First-principles data

crystal	symmetry	system	functional	remark	bulk elastic modulus [GPa]
K5PtCuO2	No. 123	at the lattice parameters of K5PtAuO2	GGA-PBEsol	-	24
In7P2As4Sb	No. 160	-	PET-OMAD-S+D3(BJ) (machine-learned potential)	-	58
AlZr5C6	C2/m	-	PET-MAD-S 1.6 (machine-learned potential)	-	198
HfTi3C2N2	R-3m	-	r²SCAN	-	269
FeCo2B4	Immm	-	GGA-PBEsol	-	300
Fe2Co2Cu5Au3	No. 8	-	EAM (force field)	-	122
TiFe4Al8	No. 139	at p = 5 GPa	MACE-MPA-0 (machine-learned potential)	-	153
YIr2GeP	No. 107	-	MACE-MPA-0 (machine-learned potential)	-	165
MnWB	No. 127	at the lattice parameters of MoWB	MACE-MPA-0 (machine-learned potential)	-	125
CdGeCl6	No. 148	-	GGA-PBEsol	-	30
YScRh2Te2	No. 115	-	PET-OMat-S (machine-learned potential)	-	97
Pb2MgSi2O7	P-421m	on the lattice of Ca2MgSi2O7	GGA-PBEsol	-	107
In2PbC	No. 194	-	HSE	-	66
TaW2	No. 194	-	EAM (force field)	-	235
Pt2Sn5	No. 166	-	PET-OMAD-S (machine-learned potential)	-	82
lithium metaplumbate	No. 36	-	MACE-MPA-0 (machine-learned potential)	-	60
Co4PdCu	Cm	-	MACE-MPA-0 (machine-learned potential)	-	182
MgCdMn2Te4	R3m	-	MACE-MPA-0 (machine-learned potential)	not the ground state	39
uranic oxide	No. 191	-	rVV10	-	195
VRu3	No. 221	-	HSE	-	322
ZrPd5Ga	No. 123	-	PET-OMat-S (machine-learned potential)	-	147
TaCoNi	No. 63	-	EAM (force field)	doubtful: it relaxed to a cell whose proportions differ from the given one's by over 8%	176
Zr2Pd2InAs	I-42d	-	PET-OMAD-S (machine-learned potential)	-	127
Nb2PdSe4	No. 12	-	GGA-PBEsol	-	97